Calculated properties

Hf4TiN5 (I4/m), (110) surface, 10.0 Å film; SevenNet-l3i5 (machine-learned potential); γ<sub>surf</sub>: 1.94 J/m^2
Ca3Ru4Ga4 (I-43m), neutral Ca-on-Ru antisite, 33-atom cell, from the pure elements; MS-PBEl (remark: doubtful: it includes the strain energy of another functional's geometry); formation enthalpy: 1.86 eV